DFT results

| formula | space group | system | theory | remark | net magnetization [μB/atom] |
|---|---|---|---|---|---|
| MnGa2Se4 | I-4 | +1% uniaxial strain along [001] | HSE06 hybrid DFT | - | 0.71 |
| YNi₃B₂ | No. 191 | using the YRh₃B₂ cell parameters | vdW-DF2 | - | 0.00 |
| CaMnPH | No. 186 | using the CaCdPH cell parameters | HSE06 hybrid DFT | - | 1.25 |
| Mn₃WO₈ | No. 3 | - | r2SCAN-L | not the ground state | 0.92 |
| FePt₂Ga | No. 139 | under uniaxial strain of +2% in the [001] direction, other dimensions fixed | WC | - | 0.83 |
| BaCo3Cu2 | P6/mmm | - | DFT (PBEsol) | - | 0.66 |
| FeI3 | R-3 | - | HSE06 hybrid DFT | - | 1.25 |
| Ni₄Mo₃WO₁₆ | No. 5 | - | HSE06 hybrid DFT | - | 0.33 |
| Fe₃SnGe | No. 166 | parallel spins | HSE06 hybrid DFT | - | 1.58 |
| MnGeTe₄ | No. 12 | - | DFT (PBEsol) | - | 0.41 |
| TiAgF₆ | No. 2 | - | SCAN | - | 0.12 |
| Mn₅Fe₆Si | No. 71 | - | BEEF-vdW | - | 1.43 |
| VFe₂Ni₃ | No. 123 | +2.4% isotropic strain within the (001) plane | v2-sregTM | - | 1.12 |
| V5Te4 | I4/m | - | GAM | - | 0.05 |
| MnTe | P42/mnm | - | DFT (PBEsol) | not the ground state | 2.45 |
| SrCoF6 | R-3m | - | HISS | doubtful: the run may have ended in a false, metastable or unconverged electronic or spin state | 0.38 |